Calculated properties

Crystal  Symmetry  Case  Method  Remark  Result
adsorbed Al(CH3)3 on Ru(0001) bearing 1.3 preadsorbed 1,1,1,5,5,5-hexafluoroacetylacetonate (hfac) groups per nm²  -  1.59 nm² cell, hfac: hexafluoroacetylacetonate  rev-vdW-DF2  an adsorbed state may be short-lived  net atoms-in-molecules (AIM) charge of the adsorbate 0.54 e; Δφ on adsorption -0.54 eV; highest harmonic vibrational frequency of the adsorbate 3058 1/cm
HfC  Fm-3m, No. 225  decohesion between adjacent (111) planes, split across an interplanar gap of 1.34 Å, exposing hafnium on one face and carbon on the opposite face  r²SCAN+rVV10 on r²SCAN geometries  not checked against measurements; r2SCAN probably overstates the clean faces' magnetism; may depend on the slab's thickness  work of cleavage into two relaxed (1×1) surfaces 11.07 J m-2
monoclinic Ga2O3  -  Sr-on-Ga substitution, charge +2, spin 3/2, on the Ga site with 6 O at a mean 2.00 Å, about Cs symmetry, nucleus: Ga with 4 O at 1.81 to 1.87 Å, 3.89 Å from the atom with the most spin, mean of 2 alike  hybrid DFT (HSE06)  a lower, rearranged state exists; a state with opposed spins is lower; the ground state is unsure  N↑ − N↓ in the atom's Voronoi cell -0.003 electrons; net s-electron spin within the atom's projector augmented-wave sphere -0.003 electrons; p-projected spin magnetization within the atom's PAW sphere -0.005 electrons; atomic d spin population ρ_d (PAW sphere) 0.004 electrons
the reaction Ni(EtCp)2* → Ni(cyclo[C(CHCH3)CHCHCHCH])(EtCp)* + H* on Ni/Si-terminated NiSi(111) precovered with 7.8 Ni per nm²  -  1.54 nm² cell  optB88-vdW//rev-vdW-DF2  the same calculation in rev-vdW-DF2 missed its lab check on clean surfaces' barriers; an adsorbate's ring lies on the surface, and has nearly left its metal  barrier height from the adsorbed reactant to the transition state 0.76 eV
amorphous In2O3  -  O atom (bonded to 3 In at 2.04 to 2.12 Å), undefected host, quenched structure no. 7  r²SCAN with semicore states  such values missed their lab check; a learned potential made the glass  C_Q(¹⁷O) 5.54 MHz
Al0.75Sc0.25N in the flat-layer P6_3/mmc-type hexagonal structure (planarity imposed), cation sites 6.25% occupied by Hf and 2.08% vacant for charge neutrality  -  -1% biaxial strain relative to the wurtzite phase's (0001) plane, one Al32Sc12Hf3N48 SQS cell  r²SCAN+rVV10  -  average volume per cation 20.69 Å^3; unit-cell c/a ratio 1.404; σ_∥ (mean in-plane stress, tensile positive) -26.9 GPa
MgO  -  Na-on-Mg substitution complexed with a Li-on-Mg substitution, charge 0, spin 1, about C2v symmetry, nucleus: Mg with 6 O at 2.07 to 2.15 Å, 2.15 Å from the atom with the most spin, mean of 4 alike  PBEsol on HSE06 geometries  HSE06, which gave the structure, may spread the hole too far; the isotropic part lacks core polarization  ²⁵Mg isotropic hyperfine coupling constant 1.07 MHz; anisotropic ²⁵Mg hyperfine coupling constant b (A∥ = a + 2b) -0.04 MHz
HfO2(-111) (monoclinic phase, bare surface)  -  etch step *HfCl + HCl(g) → *HfCl-Cl + H (on 1 O), where Cl is shared with Hf (HCl splitting its H-Cl bond; once the site has reacted with 1 HCl), periodic surface cell, 1.31 nm² in area  r²SCAN+rVV10  other bonds change too; the product isn't quite the equation's  ΔZPE of reaction (separated reactants → product) 0.14 eV
Pd at the Cu(001)/TiN(001) coincidence interface  -  1 solute per 0.83 nm², 13:9 surface unit cell match, twist angle 33.7°, TiN strain 1.5% and 1.5%  RPBE  the same calculation in r2SCAN missed its lab check; an idealized interface, with no sites tried inside the TiN  Rice-Wang change in work of separation per solute atom, solute on the TiN fracture surface (negative if embrittling) 1.80 eV
cleavage of SiHCl3* into SiHCl2* + Cl* on a Mo3Si(110) slab terminated by Si and pre-covered by 3.7 PF3 per nm²  -  slab area 1.35 × 10⁻¹⁴ cm² per cell  harmonic transition-state theory on rev-vdW-DF2  this method missed its lab check on clean surfaces' barriers; a lower path, on which other bonds change too, may exist; any barrier to entering the layer is left out  log₁₀ of the reaction probability per gas-surface collision at 300 °C, without blocking by the layer -5.5
GaN  -  Si-on-Ga substitution complexed with a Li-on-Ga substitution, lowest-energy structure taken separately for each charge  DFT (r2SCAN)  not checked against measurements  relaxation volume (charge state +1, electron reservoir at the VBM) -3.9 Å^3; ΔV_rel (q = +1, E_F = E_C) 1.8 Å^3; sensitivity of the defect formation energy to biaxial tensile strain in the (001) plane, charge state +1, electron chemical potential at the VBM 12 meV/%; rate of change of the formation energy with uniaxial-stress tensile strain along [100], q = +1, Fermi energy at the valence band edge, lowest value over orientations -30 meV/%; max. dE_f/dε over orientations (uniaxial stress ∥ [100], tensile ε > 0, q = +1, E_F = E_VBM) 39 meV/%
ZrN  Fm-3m, No. 225  random distribution of B on the N sublattice, defect-to-lattice-site ratio 12.0:100, corresponding to 24% of the nitrogen positions  DFT (PBEsol)  -  density ρ 7.01 g/cc; volume dilatation referred to a perfect lattice of as many sites (uncertain by no less than 0.5 percentage points) 4.7 %
c-BN  -  S-on-N substitution complexed with a Be-on-B substitution, charge 0, atom: Be with 3 N at 1.61 Å and 1 S at 1.85 Å, part of the defect  PBEsol ΔSCF on r²SCAN geometries  such values missed their lab check, which had only other elements  Be 1s core-level binding energy shift relative to substitutional Be on the B site in charge state -1 0.83 eV
O_i near SiO2 on polar-face 4H-SiC (model 3)  -  SiO2/4H-SiC interface 1 (Si face, (0001)), 5.6 Å into the 4H-SiC, bonded to 1 C and 2 Si for q = +2, to 4 Si for q = -2  hybrid DFT (HSE06)  one site in one model; its depth differs with its charge; this method missed its lab check; includes rebonding  mass-weighted displacement ΔQ between charge states 0 and -2 16.2 amu^½ Å
diffusion of the O interstitial or interstitialcy along the (10-13) twin boundary in WC-type TaN  -  -  DFT (PBEsol)  not checked against measurements  segregation energy of the defect from the TaN lattice interior (negative = trapped at the boundary) -3.26 eV
GaAs  -  missing As atom complexed with a C-on-As substitution, charge -1, spin 1/2, about C1 symmetry, nucleus: Ga with 4 As at 2.45 to 2.48 Å, 4.09 Å from the atom with the most spin  PBEsol on HSE06 geometries  this charge is never the stable one; the isotropic part lacks core polarization  Fermi contact term for ⁶⁹Ga 174 MHz; anisotropic part (A∥ − a_iso)/2 of the ⁶⁹Ga hyperfine interaction 4.95 MHz
wurtzite AlN  P63mc  Y on Al's site next to a vacancy of N, charge -2, spin 1/2, about Cs symmetry, nucleus: Al with 3 N at 1.93 to 1.98 Å, 2.8 Å from the atom with the most spin  hybrid DFT (HSE06)  -  quadrupole coupling constant C_Q(²⁷Al) -10.3 MHz; quadrupolar asymmetry parameter η_Q 0.53; N↑ − N↓ in the atom's Voronoi cell 0.075 electrons; net s-electron spin within the atom's projector augmented-wave sphere -0.006 electrons; p-projected spin magnetization within the atom's PAW sphere 0.003 electrons; atomic d spin population ρ_d (PAW sphere) 0.009 electrons
the reaction Si3H8* → SiH3SiH2SiH2* + H* on Co/Si-terminated CoSi(100) precovered with 3.4 CO per nm²  -  1.17 nm² cell  optB88-vdW//rev-vdW-DF2  the same calculation in rev-vdW-DF2 missed its lab check on clean surfaces' barriers; the clean surface's value is doubtful  transition-state energy relative to that on the clean surface, both referenced to the gas phase 0.87 eV
amorphous In-Zn oxide (In:Zn = 1:2)  -  O atom (bonded to 2 In and 2 Zn at 1.93 to 2.30 Å) (the lower in coupling of 2 such), defect-free, quenched sample 4  r²SCAN with semicore states  such values missed their lab check; a learned potential made the glass  C_Q(¹⁷O) 2.09 MHz
InP  F-43m, No. 216  ordered alloy with Mn substituting for 1 of 8 In atoms, neutral In7MnP8 supercell, space group F-43m, uniaxial tension along [111], all other stress components relaxed  DFT (r2SCAN)  -  transverse strain perpendicular to the loading direction and to [1-10] at 15% tensile strain -2.6 %; transverse strain perpendicular to the loading direction and to [1-10] at 17.5% tensile strain -2.7 %; transverse strain perpendicular to the loading direction and to [1-10] at 20% tensile strain -2.6 %; transverse strain perpendicular to the loading direction and to [1-10] at 22.5% tensile strain -2.4 %
IrO2  P42/mnm, No. 136  Be diffusing interstitially  DFT (r2SCAN)  -  Bader atomic charge of beryllium in the transition-state configuration 1.75 e; magnetic moment of Be at the transition state 0 μB; saddle-point relaxation volume 7.4 Å^3; closest Be-O contact in the saddle-point configuration 1.54 Å
β-Si3N4(0001) surface with 6.0 NH2/nm² and 6.0 NH/nm²  -  reaction N-H* + VOCl3 → N-VOCl2* + HCl (first ligand exchange), slab model with a 1.50 nm² lateral cell  transition-state theory on rev-vdW-DF2//r²SCAN+rVV10  r2SCAN+rVV10 missed its lab check on barriers; the products lie above the transition state  decadic logarithm of the rate per available site in 1/s, from the gas phase over the barrier, at 1 Torr and 300 °C 3.9; decadic logarithm of the rate per available site in 1/s, from the gas phase over the barrier, at 1 Torr and 400 °C 3.4; log10 k_ads→TS (k in s⁻¹) at 100 °C 8.1; log10 k_ads→TS (k in s⁻¹) at 200 °C 9.0; log10 k_ads→TS (k in s⁻¹) at 300 °C 9.7; log10 k_ads→TS (k in s⁻¹) at 400 °C 10.1
α-AlF3(01-12) with one added AlF3 unit  -  ligand transfer F* + Si(CH3)3(NMe2) → NMe2* + SiF(CH3)3, which hands NMe2 to the added Al atom (originally bonded to 5 F), 1.92 nm² cell  rev-vdW-DF2//r²SCAN+rVV10  r2SCAN+rVV10 missed its lab check on barriers; the product has a lower form  effective barrier including desorption, defined as the largest rise from any state to a later state 2.18 eV
amorphous Ga-Zn oxide (Ga:Zn = 1:1)  -  O atom (neighbours Zn at 1.93 Å (which has 4 O), Ga at 1.95 Å (4 O), Zn at 2.07 Å (4 O), Zn at 2.16 Å (4 O)), defect-free, quenched sample 8  LAK ΔSCF on r²SCAN geometries  not checked against measurements; a learned potential made the glass  O 1s core-level binding energy shift relative to the O average in the defect-free film 0.15 eV